DFT results

Formula; Case; Theory; Remark; Result
amorphous Ga-Zn-O with Ga:Zn = 1:1; "Ga atom (bonded to 4 O; 3.93 Å from the defect) at an O vacancy (charge +2; the missing O was bonded to 1 Ga and 3 Zn; nearest metals Ga at 2.1 Å, Zn at 2.2 Å, Zn at 2.2 Å, Zn at 2.2 Å and Ga at 3.0 Å)"; HSE06 on r2SCAN geometries; "such values missed their lab check; a learned potential made the glass; includes a lasting rearrangement of the glass"; quadrupole coupling C_Q of ⁷¹Ga -14.5 MHz
Cu self-diffusion along the Σ3 (112)[1-10] symmetric tilt grain boundary in fcc Cu; -; DFT-PBEsol; the same calculation in r2SCAN missed its lab check; "activation energy including any defect formation (along [1-10]) 1.26 eV; activation energy including any defect formation (along [11-1]) 1.55 eV; activation energy in the easiest direction minus the bulk's -0.81 eV"